Relaxed structures from a DFT study of a Ge vacancy near the interface of GeO2 on Ge(001)

They can include metastable forms and reference structures, such as a clean host or a free molecule. Learned potentials proposed many of the starting structures, and made any amorphous part.

A periodic cell (Ge123H6O63, charge -1, net moment 1 μB), relaxed in r2SCAN:
192
Lattice="11.3532 0 0 0 11.3532 0 0.4811 -0.3806 28.5721" pbc="T T T"
H 4.369 9.276 0.096
O 4.981 4.859 0.154
O 5.789 0.574 0.588
O 3.173 2.82 0.847
O 8.576 8.222 0.805
H 11.136 5.423 1.027
Ge 7.214 1.352 1.342
Ge 2.044 7.419 1.325
Ge 9.764 9.46 1.337
Ge 1.976 1.649 1.469
Ge 3.875 9.162 1.523
Ge 4.281 4.024 1.556
Ge 10.177 4.363 1.565
Ge 7.461 7.106 1.697
Ge 0.197 8.381 2.688
Ge 3.059 11.172 2.74
Ge 8.603 11.165 2.695
Ge 0.176 2.747 2.788
Ge 2.946 5.624 2.819
Ge 5.931 2.787 2.866
Ge 5.742 8.347 2.903
Ge 8.746 5.592 3.076
Ge 10.072 1.258 4.118
Ge 4.498 1.252 4.179
Ge 1.527 4.188 4.248
Ge 7.193 9.829 4.23
Ge 1.527 9.87 4.172
Ge 4.431 6.899 4.343
Ge 10.224 7.044 4.317
Ge 7.265 4.161 4.371
Ge 3.034 2.734 5.573
Ge 2.958 8.403 5.621
Ge 0.106 11.244 5.617
Ge 8.733 2.704 5.671
Ge 8.674 8.404 5.676
Ge 5.864 11.252 5.698
Ge 0.152 5.561 5.781
Ge 5.886 5.564 5.822
Ge 1.565 1.333 6.965
Ge 4.414 9.805 7.024
Ge 7.27 1.327 7.092
Ge 4.426 4.091 7.101
Ge 1.58 7.014 7.117
Ge 10.09 9.829 7.083
Ge 9.981 4.213 7.185
Ge 7.441 6.886 7.253
Ge 2.98 -0.093 8.433
Ge 8.677 -0.101 8.501
Ge 0.162 2.747 8.47
Ge 5.907 2.772 8.546
Ge 3.014 5.564 8.487
Ge 5.875 8.389 8.486
Ge 11.439 8.358 8.537
Ge 7.508 4.435 9.505
Ge 9.788 6.761 9.534
Ge 4.404 1.32 9.829
Ge 1.576 9.821 9.815
Ge 10.117 1.325 9.895
Ge 1.567 4.155 9.899
Ge 4.453 6.982 9.896
Ge 7.246 9.835 9.918
Ge 8.662 2.879 11.143
Ge 5.936 5.511 11.196
Ge 11.398 5.621 11.166
Ge 8.71 8.332 11.215
Ge 0.2 -0.132 11.274
Ge 5.768 -0.094 11.285
Ge 3.023 2.726 11.303
Ge 3.006 8.44 11.261
Ge 7.213 1.443 12.518
Ge 1.539 6.997 12.576
Ge 10.119 9.785 12.638
Ge 1.626 1.258 12.7
Ge 4.463 4.174 12.682
Ge 10.099 4.174 12.675
Ge 7.236 6.98 12.664
Ge 4.381 9.838 12.752
Ge 8.629 -0.019 13.829
Ge 11.561 2.697 14.047
Ge 2.961 5.607 14.024
Ge 5.861 2.737 14.122
Ge 8.675 5.61 14.114
Ge 5.785 8.366 14.119
Ge 11.578 8.382 14.101
Ge 2.991 -0.114 14.265
Ge 10.057 1.254 15.334
Ge 7.315 9.878 15.267
Ge 1.628 4.129 15.448
Ge 7.268 4.184 15.544
Ge 10.166 6.963 15.533
Ge 4.526 1.275 15.627
Ge 4.257 7.021 15.58
Ge 1.55 9.771 15.705
Ge 9.162 8.952 16.54
Ge 10.884 10.775 16.698
Ge 8.953 2.892 16.762
Ge 6.031 -0.221 16.872
Ge 3.33 3.046 16.893
Ge 11.357 5.272 16.859
Ge 5.63 5.462 16.855
O 10.138 4.069 17.317
Ge 2.947 8.394 17.265
O 4.489 4.256 17.516
H 6.918 0.614 17.794
H 0.603 5.644 18.197
O 6.368 6.438 18.161
O 8.401 8.826 18.158
O 10.809 0.163 18.332
O 8.474 2.157 18.317
O 2.515 2.478 18.37
Ge 4.709 9.719 18.36
O 2.111 7.437 18.594
O 3.962 11.078 19.231
O 10.683 7.499 19.338
O 6.745 3.9 19.547
Ge 9.195 8.401 19.649
O 5.511 8.749 19.632
Ge 6.355 7.22 19.727
O 1.109 9.745 19.695
Ge 8.252 3.015 19.81
Ge 0.964 8.005 19.8
Ge 11.07 10.794 19.89
Ge 2.61 2.956 20.044
O 9.631 4.009 20.186
O 3.848 4.159 20.291
O 7.96 7.461 20.433
O 1.128 3.758 20.471
O 9.706 9.853 20.498
Ge 5.512 4.407 20.703
Ge 3.975 0.219 20.89
O 5.641 6.135 20.922
O 11.486 0.734 20.953
O 2.865 1.551 21.049
O 8.043 1.905 21.145
O 5.601 0.692 21.33
Ge 10.961 3.889 21.308
O 1.248 7.585 21.477
O 3.51 10.219 21.883
Ge 6.575 1.911 22.102
O 10.894 5.418 22.105
O 5.887 3.525 22.172
Ge 11.236 1.086 22.645
O 10.69 2.741 22.59
O 5.701 8.413 22.591
Ge 0.434 6.728 22.782
O 10.06 -0.024 23.247
Ge 4.429 9.498 23.173
O 3.392 2.835 23.607
O 10.46 7.56 23.622
O 1.287 0.968 23.683
O 6.986 1.523 23.737
O 7.717 6.427 23.718
Ge 6.127 7.182 23.793
O 1.718 6.25 23.878
H 3.908 3.548 24.003
O 4.682 6.147 23.972
O 3.232 8.629 24.104
O 5.031 10.826 24.142
Ge 6.566 0.098 24.649
Ge 2.095 2.224 24.598
Ge 9.253 6.729 24.62
Ge 3.191 6.941 24.556
O 7.931 10.354 24.628
Ge 9.533 -0.283 24.902
O 0.978 3.528 24.898
O 10.048 5.248 25.119
O 6.041 8.236 25.202
O 10.486 9.782 25.571
H 9.514 0.977 25.742
O 2.808 1.505 26.022
Ge 11.238 4.307 26.001
O 8.75 7.635 26.045
O 6.419 0.675 26.296
O 3.091 6.709 26.286
O 1.701 10.188 26.493
Ge 7.107 8.011 26.557
O 10.371 3.013 26.815
O 0.465 7.723 26.912
Ge 11.529 9.441 26.907
Ge 2.662 0.148 27.098
O 0.873 5.102 27.216
O 6.41 6.603 27.307
Ge 1.749 6.628 27.448
O 6.929 9.463 27.517
O 4.204 10.757 27.466
Ge 5.943 10.936 27.567
O 8.091 4.323 27.687
Ge 9.353 3.22 28.248
O 10.809 9.908 28.434
O 1.791 0.656 28.525
O 8.62 1.634 28.545
Ge 6.948 5.41 28.483

A periodic cell (Ge123H6O63), relaxed in r2SCAN:
192
Lattice="11.3532 0 0 0 11.3532 0 0.4811 -0.3806 28.5721" pbc="T T T"
O 8.171 1.993 0.002
H 4.381 9.264 0.102
O 4.963 4.899 0.19
O 5.798 0.569 0.596
O 8.588 8.231 0.821
O 3.181 2.825 0.867
H 11.141 5.431 1.029
Ge 2.054 7.404 1.329
Ge 7.221 1.337 1.353
Ge 9.78 9.464 1.35
Ge 1.98 1.649 1.464
Ge 3.88 9.15 1.525
Ge 4.286 4.027 1.577
Ge 10.178 4.369 1.555
Ge 7.471 7.104 1.689
Ge 0.209 8.373 2.697
Ge 3.065 11.168 2.73
Ge 8.609 11.156 2.724
Ge 0.173 2.753 2.778
Ge 5.944 2.785 2.873
Ge 2.953 5.623 2.85
Ge 5.753 8.336 2.9
Ge 8.752 5.592 3.074
Ge 10.079 1.272 4.124
Ge 4.503 1.247 4.169
Ge 7.199 9.798 4.249
Ge 1.538 9.87 4.166
Ge 1.516 4.179 4.253
Ge 10.226 7.035 4.324
Ge 7.278 4.166 4.377
Ge 4.461 6.899 4.361
Ge 3.032 2.727 5.561
Ge 2.971 8.407 5.613
Ge 0.117 11.251 5.605
Ge 8.735 2.715 5.69
Ge 8.688 8.377 5.712
Ge 5.864 11.241 5.688
Ge 0.148 5.561 5.796
Ge 5.915 5.557 5.853
Ge 1.574 1.327 6.959
Ge 4.416 9.806 7.021
Ge 7.27 1.311 7.077
Ge 4.412 4.09 7.085
Ge 1.598 7.016 7.101
Ge 10.095 9.85 7.069
Ge 10.014 4.19 7.221
Ge 7.451 6.88 7.346
Ge 2.984 -0.095 8.428
Ge 8.677 -0.099 8.499
Ge 0.189 2.721 8.483
Ge 5.856 2.721 8.506
Ge 3.015 5.565 8.483
Ge 5.858 8.409 8.503
Ge 11.49 8.412 8.496
Ge 7.413 4.357 9.472
Ge 9.857 6.867 9.498
Ge 4.383 1.306 9.845
Ge 1.592 9.841 9.829
Ge 10.119 1.319 9.893
Ge 1.574 4.153 9.894
Ge 4.439 6.991 9.893
Ge 7.237 9.852 9.915
Ge 8.662 2.885 11.123
Ge 11.384 5.615 11.141
Ge 5.928 5.525 11.183
Ge 8.695 8.345 11.204
Ge 0.197 -0.128 11.28
Ge 5.762 -0.091 11.293
Ge 3.016 2.729 11.309
Ge 3.003 8.443 11.267
Ge 7.2 1.454 12.512
Ge 1.522 7.006 12.562
Ge 10.124 9.784 12.636
Ge 1.619 1.264 12.706
Ge 4.463 4.171 12.677
Ge 10.081 4.187 12.663
Ge 7.239 6.978 12.653
Ge 4.375 9.84 12.757
Ge 8.624 -0.015 13.816
Ge 11.548 2.708 14.04
Ge 2.951 5.611 14.007
Ge 5.856 2.743 14.126
Ge 8.669 5.615 14.117
Ge 5.783 8.365 14.112
Ge 11.572 8.381 14.103
Ge 2.984 -0.11 14.269
Ge 10.048 1.258 15.327
Ge 7.309 9.883 15.257
Ge 1.622 4.135 15.439
Ge 7.261 4.19 15.544
Ge 10.16 6.969 15.537
Ge 4.519 1.276 15.629
Ge 4.247 7.025 15.569
Ge 1.545 9.774 15.704
Ge 9.156 8.963 16.537
Ge 10.88 10.784 16.696
Ge 8.942 2.89 16.761
Ge 6.025 -0.222 16.868
Ge 3.317 3.046 16.893
Ge 11.352 5.274 16.859
Ge 5.618 5.467 16.851
O 10.134 4.066 17.295
Ge 2.943 8.4 17.265
O 4.48 4.255 17.5
H 6.922 0.615 17.779
O 6.344 6.454 18.149
O 8.393 8.835 18.148
H 0.597 5.639 18.198
O 10.81 0.167 18.327
O 8.463 2.159 18.312
O 2.496 2.488 18.365
Ge 4.708 9.721 18.368
O 2.101 7.432 18.574
O 3.965 11.085 19.228
O 10.676 7.5 19.311
O 6.759 3.918 19.546
Ge 9.19 8.4 19.639
O 5.509 8.751 19.633
Ge 6.348 7.218 19.727
O 1.106 9.738 19.673
Ge 8.257 3.018 19.81
Ge 0.955 7.999 19.788
Ge 11.072 10.792 19.885
Ge 2.611 2.958 20.044
O 9.652 3.996 20.167
O 3.862 4.15 20.267
O 7.958 7.455 20.417
O 1.14 3.772 20.484
O 9.706 9.851 20.486
Ge 5.518 4.405 20.703
Ge 3.979 0.222 20.892
O 11.491 0.726 20.95
O 5.635 6.135 20.919
O 2.865 1.55 21.043
O 8.046 1.908 21.143
O 5.605 0.696 21.325
Ge 10.966 3.884 21.311
O 1.236 7.575 21.463
O 3.514 10.22 21.878
Ge 6.58 1.911 22.103
O 10.884 5.411 22.112
O 5.89 3.524 22.171
Ge 11.238 1.077 22.643
O 10.689 2.73 22.587
O 5.7 8.411 22.591
Ge 0.427 6.725 22.778
O 10.071 -0.042 23.246
Ge 4.43 9.5 23.173
O 3.389 2.838 23.604
O 10.457 7.559 23.623
O 1.292 0.962 23.679
O 6.995 1.519 23.736
O 7.713 6.425 23.721
Ge 6.124 7.181 23.795
O 1.713 6.255 23.877
H 3.905 3.55 24.001
O 4.677 6.149 23.977
O 3.23 8.635 24.103
O 5.035 10.826 24.142
Ge 6.572 0.096 24.65
Ge 2.096 2.219 24.593
Ge 9.25 6.728 24.619
Ge 3.186 6.947 24.553
O 7.936 10.352 24.638
Ge 9.54 -0.286 24.903
O 0.973 3.519 24.9
O 10.044 5.249 25.129
O 6.038 8.238 25.203
O 10.489 9.783 25.592
H 9.525 0.981 25.733
O 2.813 1.495 26.015
Ge 11.236 4.303 26
O 8.751 7.634 26.047
O 6.421 0.672 26.298
O 3.081 6.721 26.287
O 1.714 10.17 26.518
Ge 7.108 8.012 26.553
O 10.366 3.01 26.818
Ge 11.531 9.443 26.926
O 11.803 7.723 26.964
Ge 2.667 0.146 27.097
O 0.872 5.094 27.219
O 6.413 6.6 27.303
Ge 1.745 6.62 27.447
O 6.924 9.455 27.528
O 4.207 10.766 27.497
Ge 5.949 10.935 27.57
O 8.058 4.283 27.703
Ge 9.35 3.211 28.248
O 1.793 0.674 28.52
Ge 6.946 5.412 28.48
O 10.819 9.922 28.458

A periodic cell (Ge123H6O63, charge +2), relaxed in r2SCAN:
192
Lattice="11.3532 0 0 0 11.3532 0 0.4811 -0.3806 28.5721" pbc="T T T"
H 4.398 9.246 0.087
O 4.942 4.931 0.204
O 5.807 0.567 0.597
O 8.59 8.226 0.815
O 3.178 2.834 0.868
H 11.155 5.444 1.025
Ge 7.226 1.349 1.325
Ge 2.058 7.39 1.309
Ge 9.781 9.46 1.324
Ge 1.977 1.65 1.442
Ge 10.183 4.377 1.522
Ge 3.877 9.138 1.502
Ge 4.28 4.033 1.573
Ge 7.468 7.097 1.664
Ge 0.221 8.37 2.679
Ge 3.069 11.166 2.701
Ge 8.616 11.166 2.693
Ge 0.174 2.763 2.755
Ge 5.943 2.791 2.866
Ge 2.95 5.63 2.87
Ge 5.753 8.335 2.881
Ge 8.757 5.592 3.046
Ge 4.497 1.251 4.144
Ge 10.093 1.264 4.086
Ge 1.545 9.869 4.144
Ge 7.186 9.829 4.196
Ge 1.498 4.18 4.26
Ge 10.224 7.04 4.291
Ge 7.289 4.171 4.354
Ge 4.486 6.902 4.37
Ge 3.04 2.738 5.554
Ge 8.707 2.661 5.633
Ge 2.97 8.405 5.602
Ge 8.715 8.453 5.629
Ge 0.145 11.267 5.583
Ge 5.844 11.237 5.667
Ge 0.103 5.57 5.812
Ge 5.966 5.567 5.869
Ge 1.587 1.334 6.953
Ge 4.406 9.809 7.011
Ge 10.101 9.886 7.034
Ge 7.263 1.285 7.053
Ge 4.436 4.104 7.074
Ge 1.591 7.009 7.087
Ge 9.966 4.093 7.175
Ge 7.514 7.022 7.266
Ge 2.983 -0.096 8.418
Ge 8.678 -0.1 8.503
Ge 0.181 2.711 8.475
Ge 5.87 2.711 8.495
Ge 3.019 5.565 8.491
Ge 5.871 8.428 8.48
Ge 11.476 8.426 8.471
Ge 7.506 4.209 9.55
Ge 9.791 6.995 9.557
Ge 4.372 1.319 9.847
Ge 1.599 9.828 9.829
Ge 10.142 1.287 9.895
Ge 1.556 4.164 9.883
Ge 4.471 6.981 9.874
Ge 7.213 9.88 9.917
Ge 11.342 5.628 11.125
Ge 8.709 2.797 11.204
Ge 5.989 5.509 11.159
Ge 0.211 -0.139 11.295
Ge 5.745 -0.085 11.304
Ge 3.002 2.743 11.313
Ge 3.021 8.429 11.266
Ge 8.644 8.405 11.263
Ge 7.196 1.417 12.541
Ge 1.518 7.005 12.549
Ge 1.632 1.255 12.716
Ge 4.491 4.162 12.657
Ge 10.092 4.182 12.678
Ge 7.234 6.974 12.675
Ge 10.149 9.779 12.653
Ge 4.371 9.836 12.765
Ge 8.622 -0.041 13.863
Ge 2.966 5.609 14
Ge 5.866 2.729 14.148
Ge 11.558 2.715 14.063
Ge 8.681 5.61 14.139
Ge 5.776 8.355 14.133
Ge 11.585 8.373 14.125
Ge 2.989 -0.114 14.289
Ge 10.057 1.251 15.327
Ge 7.302 9.857 15.288
Ge 1.646 4.131 15.439
Ge 7.259 4.195 15.544
Ge 10.171 6.964 15.548
Ge 4.529 1.265 15.647
Ge 4.237 7.03 15.579
Ge 1.553 9.774 15.719
Ge 9.154 8.947 16.57
Ge 10.875 10.781 16.725
Ge 8.944 2.887 16.783
Ge 3.322 3.036 16.918
Ge 11.374 5.274 16.88
Ge 5.618 5.473 16.881
Ge 6.031 11.121 16.899
O 10.156 4.055 17.261
Ge 2.944 8.399 17.302
O 4.489 4.25 17.5
H 6.937 0.616 17.79
H 0.617 5.604 18.227
O 6.329 6.478 18.155
O 8.4 8.81 18.172
O 10.804 0.157 18.344
O 8.461 2.164 18.319
O 2.494 2.481 18.372
Ge 4.715 9.72 18.407
O 2.092 7.414 18.572
O 3.968 11.09 19.236
O 10.682 7.478 19.31
O 6.779 3.938 19.553
O 1.105 9.721 19.645
Ge 9.201 8.375 19.667
O 5.522 8.751 19.657
Ge 8.267 3.024 19.831
Ge 6.349 7.212 19.757
Ge 0.956 7.985 19.803
Ge 11.079 10.777 19.907
Ge 2.615 2.952 20.061
O 9.68 3.984 20.145
O 3.883 4.129 20.247
O 7.965 7.429 20.434
O 1.15 3.783 20.477
O 9.717 9.828 20.503
Ge 5.527 4.395 20.717
Ge 3.982 0.224 20.909
O 5.622 6.127 20.929
O 11.502 0.714 20.958
O 2.855 1.541 21.051
O 8.055 1.905 21.148
O 5.611 0.707 21.31
Ge 10.978 3.886 21.314
O 1.242 7.579 21.475
O 3.52 10.21 21.874
Ge 6.589 1.904 22.113
O 10.886 5.418 22.1
O 5.903 3.519 22.182
O 10.698 2.729 22.582
O 5.698 8.399 22.584
Ge 11.24 1.073 22.651
Ge 0.426 6.724 22.789
O 10.064 -0.04 23.246
Ge 4.433 9.491 23.173
O 3.4 2.829 23.591
O 10.453 7.562 23.619
O 1.294 0.955 23.684
O 7.01 1.506 23.741
O 7.712 6.421 23.721
Ge 6.123 7.175 23.793
O 1.706 6.254 23.892
H 3.925 3.532 23.994
O 4.678 6.142 23.981
O 3.23 8.631 24.103
O 5.039 10.825 24.131
Ge 2.108 2.214 24.584
Ge 9.247 6.729 24.616
Ge 3.189 6.943 24.551
Ge 6.575 0.085 24.65
O 7.939 10.34 24.655
Ge 9.544 -0.294 24.904
O 0.988 3.517 24.89
O 10.053 5.254 25.122
O 6.035 8.243 25.195
O 10.499 9.771 25.582
H 9.536 0.967 25.742
O 2.827 1.49 26.007
Ge 11.245 4.302 25.978
O 8.749 7.627 26.052
O 6.412 0.669 26.297
O 3.085 6.727 26.29
Ge 7.106 8.02 26.541
O 1.728 10.153 26.525
O 10.365 3.013 26.798
Ge 11.537 9.44 26.916
O 11.795 7.718 27.001
Ge 2.668 0.145 27.087
O 0.874 5.083 27.216
O 6.398 6.611 27.296
Ge 1.742 6.607 27.429
O 6.914 9.45 27.536
O 4.201 10.776 27.538
Ge 5.944 10.933 27.566
O 8.034 4.274 27.695
Ge 9.348 3.219 28.215
O 1.783 0.686 28.505
Ge 6.934 5.419 28.455
O 10.822 9.929 28.451
O 8.661 1.621 28.56

A periodic cell (Ge123H6O63, charge +2), relaxed in r2SCAN:
192
Lattice="11.3532 0 0 0 11.3532 0 0.4811 -0.3806 28.5721" pbc="T T T"
H 4.38 9.247 0.076
O 4.949 4.89 0.168
O 5.791 0.54 0.59
O 8.577 8.221 0.809
O 3.17 2.807 0.852
H 11.154 5.404 1.023
Ge 7.212 1.317 1.323
Ge 2.034 7.393 1.279
Ge 9.771 9.454 1.319
Ge 1.967 1.629 1.435
Ge 4.275 4.013 1.543
Ge 10.172 4.346 1.52
Ge 3.863 9.137 1.492
Ge 7.457 7.087 1.652
Ge 0.202 8.366 2.664
Ge 8.601 11.14 2.703
Ge 3.057 11.153 2.707
Ge 0.162 2.731 2.752
Ge 5.933 2.766 2.838
Ge 2.924 5.616 2.795
Ge 5.74 8.329 2.868
Ge 8.745 5.577 3.035
Ge 4.498 1.234 4.141
Ge 10.078 1.245 4.098
Ge 1.523 9.86 4.141
Ge 1.519 4.158 4.209
Ge 7.182 9.791 4.223
Ge 7.27 4.147 4.327
Ge 4.414 6.9 4.3
Ge 10.22 7.019 4.281
Ge 3.019 2.702 5.535
Ge 8.736 2.705 5.643
Ge 2.958 8.409 5.592
Ge 0.109 11.23 5.595
Ge 5.842 5.521 5.749
Ge 0.156 5.551 5.741
Ge 8.675 8.349 5.675
Ge 5.856 11.237 5.673
Ge 1.565 1.314 6.945
Ge 7.294 1.305 7.05
Ge 4.403 9.81 7.003
Ge 4.388 4.085 7.054
Ge 10.035 4.177 7.139
Ge 1.608 6.978 7.071
Ge 10.055 9.834 7.051
Ge 7.311 6.858 7.195
Ge 3 -0.075 8.418
Ge 5.887 2.748 8.442
Ge 0.17 8.425 8.427
Ge 8.682 -0.096 8.501
Ge 0.176 2.731 8.454
Ge 3.022 5.56 8.482
Ge 5.849 8.394 8.472
Ge 7.346 4.351 9.641
Ge 4.421 1.331 9.85
Ge 10.129 1.325 9.885
Ge 1.599 4.126 9.876
Ge 4.429 7.008 9.889
Ge 7.229 9.849 9.889
Ge 1.604 9.862 9.852
Ge 10.181 7.089 9.967
Ge 8.707 2.887 11.157
Ge 5.887 5.59 11.246
Ge 0.2 -0.11 11.29
Ge 5.78 -0.089 11.29
Ge 3.03 2.728 11.306
Ge 11.506 5.519 11.286
Ge 8.625 8.411 11.32
Ge 3.019 8.458 11.274
Ge 7.193 1.469 12.527
Ge 1.576 7.048 12.628
Ge 1.637 1.271 12.723
Ge 4.452 4.165 12.699
Ge 10.085 4.169 12.745
Ge 7.227 6.976 12.739
Ge 10.154 9.824 12.695
Ge 4.386 9.863 12.777
Ge 8.626 0.016 13.848
Ge 11.567 2.703 14.081
Ge 5.85 2.755 14.142
Ge 2.975 5.619 14.063
Ge 11.586 8.392 14.147
Ge 8.688 5.625 14.173
Ge 5.781 8.389 14.158
Ge 2.991 -0.096 14.289
Ge 7.314 9.906 15.29
Ge 10.066 1.263 15.36
Ge 1.635 4.141 15.471
Ge 7.261 4.19 15.561
Ge 4.26 7.044 15.612
Ge 10.178 6.983 15.583
Ge 4.528 1.283 15.653
Ge 1.562 9.794 15.737
Ge 9.168 8.983 16.568
Ge 10.892 10.794 16.729
Ge 8.934 2.888 16.782
Ge 6.03 -0.209 16.903
Ge 3.329 3.055 16.924
Ge 11.361 5.275 16.907
Ge 5.638 5.478 16.883
O 10.113 4.088 17.277
Ge 2.95 8.412 17.298
O 4.493 4.269 17.507
H 6.924 0.641 17.802
O 6.36 6.48 18.155
O 8.391 8.855 18.162
O 10.81 0.184 18.344
O 8.451 2.159 18.319
H 0.607 5.592 18.256
O 2.502 2.491 18.377
Ge 4.713 9.736 18.402
O 2.084 7.428 18.559
O 3.966 -0.25 19.235
O 10.673 7.508 19.283
O 6.769 3.935 19.551
O 5.516 8.758 19.646
O 1.107 9.739 19.639
Ge 9.194 8.406 19.654
Ge 8.258 3.023 19.827
Ge 6.353 7.224 19.752
Ge 0.947 8.004 19.788
Ge 11.084 10.798 19.903
Ge 2.614 2.965 20.064
O 9.674 3.979 20.141
O 3.876 4.149 20.255
O 7.966 7.458 20.428
O 1.145 3.79 20.477
O 9.721 9.85 20.498
Ge 5.524 4.405 20.716
Ge 3.978 0.233 20.909
O 5.631 6.138 20.925
O 11.506 0.73 20.96
O 2.856 1.554 21.055
O 8.048 1.912 21.153
O 5.607 0.71 21.317
Ge 10.971 3.889 21.31
O 1.224 7.59 21.46
O 3.511 10.216 21.868
Ge 6.582 1.913 22.115
O 10.869 5.428 22.082
O 5.896 3.528 22.182
O 10.698 2.74 22.588
O 5.689 8.405 22.577
Ge 11.235 1.082 22.653
Ge 0.414 6.73 22.773
O 10.053 -0.031 23.237
Ge 4.422 9.493 23.167
O 3.4 2.822 23.601
O 10.445 7.56 23.617
O 1.284 0.956 23.69
O 6.992 1.515 23.745
O 7.702 6.418 23.707
Ge 6.113 7.173 23.778
O 1.698 6.252 23.866
H 3.92 3.53 24.001
O 4.667 6.14 23.964
O 3.219 8.629 24.093
O 5.022 10.824 24.133
Ge 3.177 6.939 24.534
Ge 6.56 0.087 24.645
Ge 2.102 2.214 24.589
Ge 9.238 6.721 24.604
O 7.923 10.341 24.635
Ge 9.524 -0.288 24.892
O 0.989 3.524 24.892
O 10.036 5.239 25.108
O 6.024 8.234 25.186
O 10.477 9.777 25.573
H 9.508 0.971 25.732
O 2.81 1.489 26.018
Ge 11.228 4.293 25.972
O 8.74 7.618 26.04
O 6.406 0.659 26.296
O 3.064 6.715 26.272
Ge 7.097 8.005 26.529
O 1.711 10.144 26.509
O 10.361 2.994 26.791
Ge 11.516 9.439 26.903
O 11.771 7.716 26.972
Ge 2.657 0.129 27.078
O 0.844 5.085 27.214
O 6.395 6.59 27.279
Ge 1.717 6.608 27.407
O 6.904 9.432 27.527
O 4.19 10.755 27.517
Ge 5.934 10.915 27.556
O 8.047 4.261 27.69
Ge 9.344 3.188 28.212
Ge 6.931 5.399 28.439
O 10.805 9.922 28.441
O 1.775 0.647 28.506
O 8.655 1.59 28.561
